Task: estimate the DFT-LDA result for a neutral Mg vacancy in BaMg4In8 (C2/m) (26 atoms/cell).
Answer: density of states within about 0.4 eV of the Fermi level 0.442 states/eV per atom

Q: What does DFT-LDA give for Ti5Si3 (P6_3/mcm)?
A: The density of states within about 0.4 eV of the Fermi level is 0.731 states/eV per atom.

Task: estimate the DFT (PBEsol) result for CeIrAlH2 (P63/mmc).
Answer: density of states within about 0.4 eV of the Fermi level 1.454 states/eV per atom, spin polarisation near the Fermi level 33.69 % and largest spin moment on one atom 0.398 μB

Task: estimate the HSE06 hybrid DFT result for Hf3Co2Ge3 (Cmcm).
Answer: density of states within about 0.4 eV of the Fermi level 0.401 states/eV per atom

Q: What does DFT (PBEsol) give for AuIn (P2_1/m) (remark: doubtful: it relaxed to a cell whose proportions differ from the given one's by over 8%)?
A: The density of states within about 0.4 eV of the Fermi level is 0.290 states/eV per atom.

Task: estimate the r²SCAN+SOC result for MoPd5Ag2 (I4/mmm).
Answer: density of states within about 0.4 eV of the Fermi level 0.694 states/eV per atom

Q: What does r2SCAN meta-GGA give for a neutral C-on-Co antisite in LaCoC (P4_2/mmc) (24 atoms/cell) (remark: doubtful)?
A: The density of states within about 0.4 eV of the Fermi level is 0.356 states/eV per atom, the spin polarisation near the Fermi level is -5.01 %, the net spin moment of the cell is 1.474 μB and the largest spin moment on one atom is 1.596 μB.

Q: What does r²SCAN+rVV10 give for neutral interstitial H in Ti2Rh9Cu (P4/mmm) (48 atoms/cell)?
A: The density of states within about 0.4 eV of the Fermi level is 0.847 states/eV per atom.

Task: estimate the r2SCAN meta-GGA result for Hf2Pt9Sb (P4/mmm).
Answer: density of states within about 0.4 eV of the Fermi level 0.370 states/eV per atom

Task: estimate the r2SCAN meta-GGA result for Mn3Fe8Si5 (Pm-3m).
Answer: density of states within about 0.4 eV of the Fermi level 0.531 states/eV per atom, spin polarisation near the Fermi level 90.93 % and largest spin moment on one atom 2.953 μB

Task: estimate the HISS result for Zr3V2C5 (C2/m).
Answer: density of states within about 0.4 eV of the Fermi level 0.278 states/eV per atom

Q: What does rev-vdW-DF2 give for a neutral Mo-on-W antisite (site 2 of 2) in TiW2MoAl12 (Pmm2) (32 atoms/cell)?
A: The density of states within about 0.4 eV of the Fermi level is 0.398 states/eV per atom.

Q: What does HSE12s give for Ti-site Hf in TiBi4 (C2/c) (1-in-6 replacement)?
A: The density of states within about 0.4 eV of the Fermi level is 0.535 states/eV per atom.

Task: estimate the r²SCAN+rVV10 result for Nb-site vanadium in NbRh (P4/mmm) (1-in-16 replacement).
Answer: density of states within about 0.4 eV of the Fermi level 0.807 states/eV per atom

Task: estimate the HISS result for FeCoNi5Pt (Immm) (remark: doubtful: the cell isn't fully relaxed).
Answer: density of states within about 0.4 eV of the Fermi level 0.283 states/eV per atom, spin polarisation near the Fermi level -37.11 %, largest spin moment on one atom 3.340 μB and energy of mixing from FeCoPt6 and FeCoNi6 in the Fm-3m structure -130.5 meV/atom

Q: What does HSE06 hybrid DFT give for Ir-site Pt (12-fold site) in Y2HfIr3 (P4/mmm) (1-in-27 replacement) (remark: doubtful)?
A: The density of states within about 0.4 eV of the Fermi level is 0.284 states/eV per atom.